First-principles data

r²SCAN gives RhAgSn4 (space group I4/mcm) a mean Bader effective charge QB of Rh of -0.80 e, a mean Bader effective charge QB of Ag of -0.14 e and a mean Bader effective charge QB of Sn of 0.24 e.
r2SCAN+rVV10 gives C13H12Cl2N4OS (space group P-1) a mean Bader effective charge QB of C of 0.26 e, a mean Bader effective charge QB of H of 0.11 e, a mean Bader effective charge QB of O of -1.19 e, a mean Bader effective charge QB of N of -0.81 e, a mean Bader effective charge QB of S of 0.23 e and a mean Bader effective charge QB of Cl of -0.22 e.
r2SCAN+rVV10 gives orthorhombic UMnNaSe4 (space group Imma) a mean Bader effective charge QB of Na of 0.84 e, a mean Bader effective charge QB of Mn of 1.20 e, a mean Bader effective charge QB of U of 1.99 e and a mean Bader effective charge QB of Se of -1.01 e.
r²SCAN predicts that tetragonal V2ZrB2 (space group I4/mmm) has a mean Bader effective charge QB of Zr of 1.67 e, a mean Bader effective charge QB of V of 0.57 e and a mean Bader effective charge QB of B of -1.41 e.
r2SCAN+rVV10 predicts that monoclinic Pb2Br3F (space group C2/m) has a mean Bader effective charge QB of Pb of 1.30 e, a mean Bader effective charge QB of Br of -0.59 e and a mean Bader effective charge QB of F of -0.82 e.
r²SCAN gives CsCl-type TmAu (space group Pm-3m) a mean Bader effective charge QB of Tm of 1.66 e and a mean Bader effective charge QB of Au of -1.66 e.
r²SCAN predicts that V2Co9Ga (space group P4/mmm) has a mean Bader effective charge QB of V of 1.09 e, a mean Bader effective charge QB of Co of -0.27 e and a mean Bader effective charge QB of Ga of 0.22 e.
r2SCAN+rVV10 predicts that monoclinic C10H8Cl4O6Pb (space group C2/c) has a mean Bader effective charge QB of Pb of 1.54 e, a mean Bader effective charge QB of H of 0.18 e, a mean Bader effective charge QB of C of 0.52 e, a mean Bader effective charge QB of O of -1.23 e and a mean Bader effective charge QB of Cl of -0.19 e.
r2SCAN+U gives BaMn3Ti18O38 (space group P-1) a mean Bader effective charge QB of Ba of 1.62 e, a mean Bader effective charge QB of Mn of 1.59 e, a mean Bader effective charge QB of Ti of 2.32 e and a mean Bader effective charge QB of O of -1.27 e.
r²SCAN gives CaAu2GaSn (space group P4/nmm) a mean Bader effective charge QB of Ca of 1.48 e, a mean Bader effective charge QB of Au of -1.07 e, a mean Bader effective charge QB of Ga of 0.42 e and a mean Bader effective charge QB of Sn of 0.23 e.
r2SCAN+rVV10 predicts that triclinic C15H13IN2OS (space group P-1) has a mean Bader effective charge QB of C of 0.13 e, a mean Bader effective charge QB of H of 0.13 e, a mean Bader effective charge QB of O of -1.21 e, a mean Bader effective charge QB of N of -1.31 e, a mean Bader effective charge QB of S of 0.02 e and a mean Bader effective charge QB of I of 0.13 e.
r²SCAN gives hexagonal In3CuNi2Mg3 (space group P-62m) a mean Bader effective charge QB of Mg of 1.55 e, a mean Bader effective charge QB of Ni of -0.86 e, a mean Bader effective charge QB of Cu of -1.71 e and a mean Bader effective charge QB of In of -0.41 e.
r²SCAN gives orthorhombic Pd5Sr2Si3 (space group Ibam) a mean Bader effective charge QB of Sr of 1.42 e, a mean Bader effective charge QB of Pd of -0.84 e and a mean Bader effective charge QB of Si of 0.45 e.
r²SCAN gives MnPt8Cu2 (space group C2/m) a mean Bader effective charge QB of Mn of 1.12 e, a mean Bader effective charge QB of Pt of -0.25 e and a mean Bader effective charge QB of Cu of 0.43 e.
r²SCAN predicts that CrSb2 (space group Pnnm) has a mean Bader effective charge QB of Cr of 0.74 e and a mean Bader effective charge QB of Sb of -0.37 e.
r²SCAN gives MgAgIn (space group P-6m2) a mean Bader effective charge QB of Mg of 1.55 e, a mean Bader effective charge QB of Ag of -0.89 e and a mean Bader effective charge QB of In of -0.67 e.